substitutional Sb at a lattice site 2.2 Å below the stepped Rh(211) surface by rev-vdW-DF2 -> Sb height above the topmost atoms of the clean surface -2.18 Å, deviation of the antimony atom from the regular lattice position 0.05 Å, shortest Sb–Rh distance 2.64 Å, net Bader charge of Sb 0.80 e, maximal displacement magnitude among host atoms 0.08 Å
Sb substituting for one Si atom at a depth of 4.2 Å in Si-terminated RhSi(011) (MnP structure), b < a < c setting by rev-vdW-DF2 -> Sb height above the topmost atoms of the clean surface -4.19 Å, deviation of the antimony atom from the regular lattice position 0.26 Å, shortest Sb–Rh distance 2.55 Å, shortest Sb–Si distance 2.82 Å, net Bader charge of Sb 0.62 e, maximal displacement magnitude among host atoms 0.43 Å